Computed values

Hf2ZrNiPd3As4 [Pm, no. 6] was studied in r2SCAN, where its formation energy equals -0.85 eV per atom. C16H32Cl2Ga2N2O2 [P-1] was studied in r2SCAN+rVV10, where its hole mass (along b) equals 4.7 m_e and its hole mass (at 11° from the normal to the ab plane) equals 46 m_e.